Simulation summary

According to r²SCAN, diffusion of interstitial B in AlTi [P4/mmm] (at the highest saddle for diffusion in three dimensions, B next to 3 Al and 3 Ti) (remark: run without spin, though r2SCAN would give the crystal moments) has a shortest boron-aluminum distance of 1.95 Å, a shortest boron-titanium distance of 1.99 Å, a B offset from the nearest ideal Al position of 1.38 Å and a B hop length of 2.83 Å.
According to rev-vdW-DF2, OH adsorbed on Ir(111) with an F precoverage of 11.6 nm⁻² (1.03 nm² cell) (remark: this method missed its lab check on clean surfaces) has a formation energy (reference species: H2O(g), H2(g)) of -0.25 eV and a weakening of adsorption relative to the clean surface (positive if weaker) of -0.45 eV.
At the r²SCAN level, wurtzite AlN with Si on 6.25% of the cation sites and compensating vacancies on 2.08% of the cation sites ((0001) film at -2% biaxial strain, one quasi-random Al44Si3N48 cell, single domain) (remark: not checked against measurements) shows a piezoelectric coefficient e33 of 1.14 C/m², a piezoelectric coefficient e31 of -0.68 C/m², a piezoelectric coefficient e15 of -0.45 C/m² and a clamped-film piezoelectric coefficient e31,f of -0.95 C/m².
At the HSE06-D3(BJ)//r2SCAN+rVV10 level, the etch step (*O)2SiF2 + HF(g) → (*O)SiF3 + *OH (HF breaking the Si-O back bond) on hydroxylated α-quartz SiO2(0001) with 9.7 geminal silanols per nm² (1.44 nm² cell) (remark: not checked against measurements) shows a pre-reaction adsorption energy, negative for a bound state of -0.62 eV, a reaction energy from the separated reactants to the product of -0.02 eV and a reaction energy relative to the separated reactants, at the most favorable site found of -0.27 eV.
According to r²SCAN, Rh at an Mo site in a-Mo2C (mean over sites) (remark: not checked against measurements; a learned potential made the glass; sites were chosen for an easy hop of the host's atom) has an E_b(solute–V_Mo), neighbouring pair, positive for attraction of 0.24 eV, a vacancy-mediated migration barrier into an adjacent Mo vacancy of 0.65 eV and an activation energy of the vacancy hop relative to that of Mo itself (difference in barriers minus vacancy binding) of -0.46 eV.
According to r2SCAN+rVV10//rev-vdW-DF2, adsorbed Ti(C2H5)I3 + adsorbed H → adsorbed TiI3 + adsorbed C2H6 on Al-terminated Al3Ti(110) (remark: the same calculation in rev-vdW-DF2 missed its lab check; may include the slab's own magnetism) has an E_a relative to separately adsorbed reactants of 1.01 eV.
At the r2SCAN-D4//PBE0-D3(BJ) level, the gas-phase reaction InCl2(OMe) → InHCl2 + HCHO (remark: not checked against measurements) shows a one-step enthalpic barrier at 298 K of 126.7 kJ mol⁻¹.
According to HSE06 ΔSCF on r2SCAN+rVV10 geometries, a surface Zn atom (bonded to 3 O, and to N of the adsorbate; 1.6 Å below the adsorbate-free surface's top heavy atom; one of 2 alike) beside intact adsorbed N2H4 on bare, unpassivated amorphous InGaZnO4 (coverage 0.86 per nm²) (remark: its lab check passed, but had no case like this; one small patch, and a learned potential made the glass; its calibration, in a metal, may not carry over) has a Zn 2p3/2 core-level binding energy (CLBE, from the surface's pre-adsorption vacuum level, aligned to one measured peak) of 1027.71 eV.
At the rev-vdW-DF2//r2SCAN+rVV10 level, the reaction HfCl4 → HfCl3* + Cl* on unpassivated a-Al2O3 slab without adsorbates (1.11 nm² cell) (remark: r2SCAN+rVV10 missed its lab check on barriers; one patch of a glass that a learned potential made) shows an activation energy E_a referenced to the adsorbed state of 0.45 eV and a TS energy relative to separated reactants of -2.27 eV.
According to PBE0-D3(BJ), the gas-phase reaction BiMe2(SiH3) → BiMe2 + SiH3 has a Bi-Si internuclear distance to the outgoing ligand in the undissociated reactant of 2.654 Å, a sum of Wiberg-Mayer bond orders to the leaving ligand of 0.99, a relaxed force constant of the dissociating bond of 124 N/m, a q_Bader(LG), reactant (LG = leaving group) of -0.06 e and a vertical bond dissociation energy, electronic energy only of 236 kJ mol⁻¹.
According to HISS, Ni on In's site in bixbyite In2O3 [Ia-3] (on the In site with 6 O neighbours at a mean 2.18 Å, net spin 1 μB at charge 0 and 2 μB at charge -1) (remark: such barriers missed their lab check, and real ones can be far lower) has a classical barrier for electron capture at charge state 0 (configuration-coordinate diagram) of 0.07 eV and a Marcus barrier for electron capture in charge state 0 of 0.13 eV.
At the RPBE//rev-vdW-DF2 level, the reaction Ru(chd)* + O* → Ru* + cyclo[CH(O)CH2CH2CHCHCH]* on Ru(10-11) (chd: 1,3-cyclohexadiene) (remark: this method puts whole depositions too far uphill) shows a Δ_rE for separately adsorbed species of 0.92 eV.
At the binary-encounter-Bethe (BEB) theory on Hartree-Fock orbitals with an ωB97M-V threshold level, gaseous TaClBr2 (name: dibromochlorotantalum) (remark: not checked against measurements; Hartree-Fock's electronic state may differ from DFT's; a ground state's spin is unsure) shows a peak total electron-impact ionisation cross-section of 15.1 Å² and a position of the maximum in the electron ionisation cross-section of 65 eV.
At the r2SCAN molecular dynamics level, the recoil ejection of NH2 from the surface of structurally rearranged amorphous Si3N4 surface bearing NH2 and NH groups (kick along the outward normal to the group NH2 as a whole, which has 1 N-Si bond to the surface and whose N lies 0.75 Å below the highest atom, 1.16 nm² cell at 0 K, one trajectory after a recoil of 6.206 eV) (remark: a learned potential made the glass) shows a perpendicular kinetic energy E_⊥ of NH2 at 6.34 fs of 4.51 eV, a perpendicular kinetic energy E_⊥ of NH2 at 15.1 fs of 2.26 eV, a perpendicular kinetic energy E_⊥ of NH2 at 25.6 fs of 1.08 eV, a perpendicular kinetic energy E_⊥ of NH2 at 42.1 fs of 0.65 eV and a perpendicular kinetic energy E_⊥ of NH2 at 61.12 fs of 0.47 eV.
According to r2SCAN-D4//ωB97X-D3(BJ), dissociative electron ionisation of isolated Hf(NH2)3 (products: Hf(NH2)2, NH2⁺, 2 e⁻) (remark: not checked against measurements; the spin-orbit correction may lower a closed shell slightly too much) has a thermochemical onset at 0 K of 15.74 eV.
At the r2SCAN+rVV10 level, antipolar orthorhombic (Pbca) Hf0.5Zr0.5O2 with Ti on 37.5% of the cation sites (stress-free, one quasi-random Ti12Hf10Zr10O64 cell) shows a V per cation of 31.17 Å3.